- CeOI (space group P4/nmm): r2SCAN+rVV10 field gradient Vzz (O) -0.46 ×10²¹ V/m², field gradient's asymmetry (O) 0.58, quadrupole coupling size (O) 0.287 MHz, highest NQR line (O) 0.081 MHz, field gradient Vzz (I) -4.15 ×10²¹ V/m², field gradient's asymmetry (I) 0.50
- GeMg2Rh4Ti (space group #123): DFT (r2SCAN) plasma frequency 3.75 eV, rms Fermi velocity 5.55 ×10⁵ m/s, resistivity times mean free path 21.1 ×10⁻¹⁶ Ω m², lowest plasma frequency 3.36 eV, highest plasma frequency 4.41 eV, resistivity times mean free path along best axis 15.1 ×10⁻¹⁶ Ω m²